Computed values

crystal; symmetry; case; method; remark; result
TaS₃; P2₁/m; temperature: 600 K; r2SCAN+rVV10; -; "median group speed of heat-carrying modes in the direction of best heat conduction 2.5 km s⁻¹; median lifetime of the phonons responsible for heat conduction along the easiest heat-flow direction 13 ps"
BaVS3; Cc; -; r2SCAN meta-GGA; -; "distance between the nearest vanadium and sulfur atoms 2.14 Å; distance between the nearest barium and sulfur atoms 3.23 Å"
BiNiRhO6; P42nm; -; r2SCAN+U and PBEsol+U; -; "maximum longitudinal piezoelectric stress coefficient 0.57 C/m2; maximum longitudinal piezoelectric coefficient d33* 3.5 pC/N; maximum shear piezoelectric charge constant 8.4 pC/N; hydrostatic charge coefficient dh (absolute value) 1.0 pC/N; longitudinal piezoelectric g constant maximised over direction 11.6 mV m/N; maximum thickness-mode electromechanical coupling coefficient k_t² 0.5 %"
Ba₆BiP₃; P2₁/m; -; r2SCAN+rVV10; without LO-TO splitting; highest Γ-point phonon frequency 242 cm^-1
Cu₂ZnGeSe₂S₂; Fmm2; -; r2SCAN meta-GGA; -; "copper phonon band centre 122 cm^-1; zinc phonon band centre 139 cm^-1; germanium phonon band centre 196 cm^-1; selenium phonon band centre 163 cm^-1; sulfur phonon band centre 270 cm^-1"
WO₃; P2₁/c; electrons as charge carriers; HSE06 + spin-orbit coupling; -; "Seebeck coefficient α for a doping density of 1e+18/cm³ at 600 K -643 μV/K; Seebeck coefficient α for a doping density of 1e+19/cm³ at 600 K -445 μV/K; Seebeck coefficient α for a doping density of 1e+20/cm³ at 600 K -249 μV/K; Seebeck coefficient α for a doping density of 1e+21/cm³ at 600 K -77 μV/K"
Ga(SO₄)F; P1̄; -; r2SCAN meta-GGA; -; "position of the strongest infrared absorption band 1146 cm^-1; IIR of the strongest band 1163 km/mol; infrared intensity sum 4331 km/mol; maximum polar-mode LO frequency ωLO 1269 cm^-1"
GeSb2Se4; R-3m; -; HSE06 + spin-orbit coupling; -; "intrinsic carrier density at 300 K 5.6e+15 cm^-3; intrinsic carrier density at 600 K 3.8e+17 cm^-3; intrinsic carrier density at 900 K 2.8e+18 cm^-3"
ZnHfO₃; R3̄c; electrons as charge carriers; HSE06 + spin-orbit coupling; -; "Seebeck coefficient α for a doping density of 1e+18/cm³ at 900 K -523 μV/K; Seebeck coefficient α for a doping density of 1e+19/cm³ at 900 K -327 μV/K; Seebeck coefficient α for a doping density of 1e+20/cm³ at 900 K -148 μV/K"
Bi₂MgSe₄; R3̄m; -; HSE06 + spin-orbit coupling; -; "intrinsic carrier density at 300 K 1.6e+14 cm^-3; intrinsic carrier density at 600 K 8.5e+16 cm^-3; intrinsic carrier density at 900 K 1e+18 cm^-3"
BaCuO2(O2); P-1; -; r2SCAN meta-GGA; without LO-TO splitting; highest Γ-point phonon frequency 1180 cm^-1
Na₂PtO₃; Fddd; -; r2SCAN meta-GGA; without LO-TO splitting; highest Γ-point phonon frequency 587 cm^-1